{"compound": "copper germanium selenide (Cu₂GeSe₃)", "space_group": "Cmc2₁", "system": "(100) facet, film thickness 11.7 Å", "method": "HISS", "VBM depth below vacuum [eV]": 5.71}
{"compound": "Sn₄PtS₃Se₇", "space_group": "Cm", "system": "nanosheet, N = 2 layers", "method": "DFT-HSE06", "remark": "doubtful", "VBM depth below vacuum [eV]": 6.53}
{"compound": "Ag₂GeS₂Te (010) surface", "space_group": "Imm2", "system": "film thickness 17.8 Å", "method": "vdW-DF2", "VBM depth below vacuum [eV]": 5.38}
{"compound": "indium oxide (In₂O₃)", "space_group": "R3̄", "system": "(112̄0) facet, film thickness 5.5 Å", "lab value": "In2O3 (Ia-3): ionisation energy = 8.15 eV", "method": "DFT-r2SCAN", "VBM depth below vacuum [eV]": 6.78}
{"compound": "NaLiZnTe₂ (sodium lithium zinc telluride)", "space_group": "P3m1", "system": "(112̄0) facet, film thickness 8.8 Å", "method": "MS-B86bl", "VBM depth below vacuum [eV]": 5.00}
{"compound": "SrCuO6I", "space_group": "P312", "system": "(11-20) surface, 10.3 Å film", "method": "DFT-r2SCAN", "VBM depth below vacuum [eV]": 6.48}
{"compound": "CaFAt", "space_group": "P4/nmm", "system": "nanosheet, 1 ML", "method": "r²SCAN+D3(BJ)", "VBM depth below vacuum [eV]": 6.00}
{"compound": "MgTiN₂ (magnesium titanium nitride)", "space_group": "R3̄m", "system": "(112̄0) facet, film thickness 4.5 Å", "method": "DFT-HSE06", "VBM depth below vacuum [eV]": 4.35}
{"compound": "BaHfSe3", "space_group": "Cmcm", "system": "(001) surface, 10.4 Å film", "method": "BEEF-vdW", "VBM depth below vacuum [eV]": 4.96}
{"compound": "FeGeOS (010) surface", "space_group": "P2₁2₁2₁", "system": "film thickness 3.6 Å", "method": "HISS", "remark": "doubtful: this k-mesh is coarse for a metal", "VBM depth below vacuum [eV]": 5.10}
{"compound": "ordered GeS₀.₅Te₀.₅ (100) surface", "space_group": "P2₁/m", "system": "film thickness 11.5 Å", "method": "DFT-r2SCAN", "VBM depth below vacuum [eV]": 4.73}
{"compound": "ordered GaP₀.₂As₀.₈ (100) surface", "space_group": "I4̄m2", "system": "film thickness 7.9 Å", "method": "DFT-HSE06", "VBM depth below vacuum [eV]": 5.45}